Calculated properties

Formula & Space group & Case & Functional & Remark & Isotropic component of the aluminum-27 hyperfine interaction [MHz] & ²⁷Al anisotropic hyperfine constant b (A∥ = a + 2b) [MHz] \\
\hline
2H-aluminium nitride & - & substitutional Hf impurity at the Al site adjacent to the H interstitial, charge +1, spin 1/2, about Cs symmetry, nucleus: Al with 4 N at 1.88 to 1.90 Å, 3.91 Å from the atom with the most spin, mean of 2 alike & PBEsol on HSE06 geometries & this charge is never the stable one; the isotropic part lacks core polarization & 27.6 & 3.19 \\
α-aluminum(III) oxide & R$\bar{3}$c & substitutional Ca impurity at the Al site adjacent to a substitutional Si impurity at the Al site, charge +1, spin 1/2, about C1 symmetry, nucleus: Al with 6 O at 1.85 to 1.99 Å, 1.87 Å from the atom with the most spin & PBEsol on HSE06 geometries & the isotropic part lacks core polarization & -9.92 & 0.61 \\
HfZrO$_{4}$ (hafnium zirconate) & Pc & substitutional Al impurity at the Zr site adjacent to a substitutional W impurity at the Hf site, polar orthorhombic phase, Hf and Zr in alternate (001) planes, charge 0, spin 1/2, about C1 symmetry, nucleus: Al with 5 O at 1.81 to 2.06 Å, part of the defect, 3.86 Å from the atom with the most spin & HSE06 & the isotropic part lacks core polarization & 0.20 & 0.34 \\
hafnon (hafnium(IV) silicate) & - & substitutional Al impurity at the Si site adjacent to a substitutional Ti impurity at the Hf site, charge +1, spin 1, about C1 symmetry, nucleus: Al with 4 O at 1.69 to 1.80 Å, part of the defect, 1.8 Å from the atom with the most spin & r2SCAN on HSE06 geometries & the isotropic part lacks core polarization & -21.2 & 0.58 \\
α-gallium mononitride & - & substitutional Al impurity at the Ga site adjacent to a substitutional F impurity at the N site, charge +1, spin 1/2, about Cs symmetry, nucleus: Al with 1 F at 1.81 Å and 3 N at 1.85 to 1.86 Å, part of the defect, 3.56 Å from the atom with the most spin & PBEsol on HSE06 geometries & this charge is never the stable one; the isotropic part lacks core polarization & 3.54 & 1.52 \\
β-gallium sesquioxide & - & substitutional Al impurity at the Ga site adjacent to a substitutional Mg impurity at the Ga site, charge 0, spin 1/2, on the Ga site with 6 O at a mean 2.00 Å and the Ga site with 6 O at a mean 2.00 Å, about C1 symmetry, nucleus: Al with 6 O at 1.88 to 2.00 Å, part of the defect, 2.0 Å from the atom with the most spin & PBEsol on HSE06 geometries & the isotropic part lacks core polarization & -13.0 & 0.52 \\